We ran G0W0 from r2SCAN + r2SCAN relaxation energies on a titanium interstitial in ordered Hf0.5Zr0.5O2 in P21, monoclinic (chemically ordered alloy) (remark: a lower state may be missing; less sure for a partly filled d or f shell; a charge may not be stable; the host's gap may be too narrow; not converged with the cell's size; not checked against measurements) and found that its (+/0) defect level above the top of the valence band is 4.43 eV.